{"formula": "germanium in silicon (001) strained by +2% and exposed to arsenic at Δμ = −0.1 eV", "xc": "VASP (PBE)", "surface energy (E_surf) [J/m^2]": 0.484, "Δμ at which the surface clears [eV]": -0.836, "avg. surface stress [N/m]": 1.72, "chemical-potential margin to the nearest phase boundary [eV]": 0.72, "seg. energy [eV]": -0.0869}
{"formula": "silicon in germanium (001) strained by −1% and exposed to tellurium at Δμ = −0.2 eV", "xc": "VASP (PBE)", "surface energy (E_surf) [J/m^2]": 0.499, "chemical-potential margin to the nearest phase boundary [eV]": 0.33, "seg. energy [eV]": -0.0838}